Computed values

compound, space group, case, method, remark, result
TiTe3, P21/m, (001) surface, optB86b-vdW, -, surface energy γ 0.2 J/m^2
Hf12ZrN7, No. 148, nitrogen interstitial, DFT (r2SCAN), -, E_bind (single N interstitial) 4.14 eV; relaxation volume of one N interstitial -0.4 Å3; change in total magnetic moment of the cell on adding one N atom 0.00 Bohr magnetons
AuGa, Pnma, (210) surface, RPBE, -, vacuum work function 4.4 eV
ZrReSi, P-62m, -, DFT (r2SCAN), -, D_calc 10.56 g cm⁻³; atomisation energy per atom 6.80 eV atom⁻¹; density of states at the Fermi level 0.24 per eV per atom
Rb4CdCl6, R-3c, -, "a search for hops corrected in HSE06 (with a learned potential, which alone relaxed some or all structures)", -, "activation energy for chlorine migration by the vacancy mechanism along the most favourable path, calculated with HSE06 0.353 eV"
PdMo7Se16, No. 1, -, r²SCAN+rVV10, -, rigidity modulus 27 GPa; Young's modulus E 68 GPa
ScSbTe3, No. 160, -, r²SCAN+rVV10, -, D_calc 5.86 g cm⁻³; signed distance to the hull of all other phases (positive above) 15 meV/atom; atomisation energy per atom 3.67 eV atom⁻¹
Ca2Ge3O8, C2/m, -, hybrid DFT (HSE06), -, computed lowest direct bandgap 5.45 eV; computed SOC-corrected band gap 5.12 eV
Ag3Sn3Se8, No. 166, -, r²SCAN+rVV10, -, formation enthalpy -0.3 eV atom⁻¹
Cs3P2(111), No. 15, -, r²SCAN+rVV10, -, surface energy γ 0.3 J/m^2
Hg2In2S, R-3m, -, hybrid DFT (HSE06), -, computed band gap 0.0 eV
Y4Pt3Si, P21/m, -, DFT (r2SCAN), -, magnetic moment 0.0 μB per atom
Ba15LaCu8O24, C2, -, r²SCAN+U, the magnetic order is undecided, magnetic moment 0.0 μB per atom
Mg7Mn(O2)8, No. 148, -, DFT (r2SCAN), the magnetic order is undecided, magnetic moment 0.2 μB per atom
high-temperature BaGeO3, -, -, r²SCAN+rVV10, -, magnetic moment 0.0 μB per atom
NaCuTiS3, No. 62, -, r²SCANh, -, magnetic moment 0.0 μB per atom
CaCuBi(0001), No. 194, -, DFT (r2SCAN), -, surface energy γ 0.8 J/m^2
ZrCuGe2(112), No. 129, -, RPBE, "on (112), C next to Cu, O to Zr", "ΔE‡(CO2* dissociation, RPBE) 0.43 eV; RPBE activation energy for CO2 dissociation from the gas phase 0.284 eV; DFT-RPBE transition state energy for dissociative chemisorption of CO2 0.28 eV"
SmInS3, Pmc21, -, hybrid DFT (HSE06), 4f levels left out, computed lowest direct bandgap 2.36 eV; computed SOC-corrected band gap 2.21 eV
Tb5SiTe4, No. 87, -, r²SCAN+rVV10, -, elongation ratio of the Wulff shape 1; Wulff shape flatness 1.03; fraction of the Wulff shape covered by the predominant {hkl} family 43 %; average surface energy of the equilibrium crystal shape 0.71 J/m^2; formation energy of a 5 nm nanoparticle -1.349 eV atom⁻¹; Wadell sphericity of the Wulff polyhedron 0.85
CaPt2AlSi, P4/nmm, -, DFT (r2SCAN), -, magnetic moment 0.0 μB per atom
Li2SnSiS4, No. 121, -, DFT (PBEsol), -, computed lowest direct bandgap 1.85 eV
LuTaO4, No. 13, lutetium interstitial, "r²SCAN, against HSE06's band edges", -, "position of the defect's donor level below E_CBM 0.96 eV; acceptor ionization energy 5.06 eV; deepest defect transition level, from the nearer of the VBM and CBM 1.66 eV"
Cd3(BO3)2, P-1, -, hybrid DFT (HSE06), -, computed lowest direct bandgap 3.59 eV
La2NiO4, P42/ncm, -, hybrid DFT (HSE06), -, magnetic moment 0.0 μB per atom
Cu18MgSc17O36, No. 164, -, r²SCANh, -, formation enthalpy -2.6 eV atom⁻¹
BiMg2O2(AsO4), No. 63, -, hybrid DFT (HSE06), -, computed band gap 4.9 eV
ScRuSn(100), No. 139, -, "learned potential, on a structure that it relaxed and DFT didn't", -, "ML-potential ΔE_ads(CO) on the ML-relaxed, not DFT-relaxed, structure -2.59 eV"
Sr3As4, Fdd2, (010) surface, "HSE06, as a correction to r²SCAN+rVV10", about 0.4 eV more on a face of like energy, IP_HSE06 3.74 eV; HSE06 electron affinity 2.60 eV
BaSrNiWO6(210), No. 216, -, r²SCAN+U, -, surface energy γ 1.2 J/m^2
V2AlC MAX phase(10-10), -, -, DFT (r2SCAN), "on (10−10), N next to V, H to Al and V", "adsorption energy ΔE_ads of NH3 dissociated into neighboring fragments, calculated with r2SCAN -1.00 eV"
SrSiP2, C2/c, (111) surface, DFT (r2SCAN), -, surface energy γ 0.7 J/m^2